Computed values

Within TASK, HfZnO₃ [R3c] is found to have an electron effective mass of 0.46 m_0. K₂GeI₆ [I4/m] was studied in r²SCAN, where its V/N equals 40 Å³/atom. Within r²SCAN, CuCrTe2 [R-3m] is found to have an electronic DOS in a window of about ±0.2 eV centered on the Fermi energy of 0.084 states/eV per atom, a spin polarisation near the Fermi level of 88.07 % and a largest single-site spin moment (m_max) of 3.276 Bohr magnetons. Within PET-MAD-S 1.6 (machine-learned potential), SrTeF6 [C2/m] is found to have a ΔHf of -2.9 eV per atom. Cu₄P₃Te₄ [P1̄] was studied in PET-OMAD-S (machine-learned potential), where its Hill shear modulus equals 23.22 GPa, its Young's modulus (Voigt–Reuss–Hill average) equals 58.44 GPa, its Poisson's ratio from the Hill-averaged bulk and shear moduli equals 0.258, its longitudinal acoustic velocity (polycrystalline average) equals 3.458 km s⁻¹, its isotropic aggregate VS equals 1.974 km s⁻¹ and its θD^el equals 234.1 K. Within SOGGA, PtSrBa [P4/nmm] is found to have a ΔHf of -0.4 eV per atom. Within PET-OMat-S (machine-learned potential), KLiWO4 [I-4] (remark: without LO-TO splitting) is found to have a highest Γ-point phonon frequency of 887 cm^-1. Within GGA-PBEsol, KCoBr3 [P63/mmc] (spins alternating (0001) planes) is found to have a magnetic moment per atom of 0.0 Bohr magnetons per atom. Within r²SCAN, Sr4AuHg3 [Pmm2] is found to have a θD^el of 124.6 K. C₄O₂Se₄ [P2₁/c] (pressure: 1.5 GPa) was studied in LDA, where its V/N equals 16 Å³/atom. Ni₃Nb [P6₃/mmc] was studied in WC, where its electronic DOS in a window of about ±0.2 eV centered on the Fermi energy equals 0.577 states/eV per atom. Al₃Pt₂Ru₄Ti₃ [P3̄m1] was studied in MACE-MPA-0 (machine-learned potential), where its V/N equals 14 Å³/atom.